Cs$_2$TeF$_6$ (P6$_3$mc) by r2SCAN => mean Bader basin volume V$_{Bader}$ of Cs 36.1 Å³, mean Bader basin volume V$_{Bader}$ of Te 15.8 Å³, mean Bader basin volume V$_{Bader}$ of F 16.6 Å³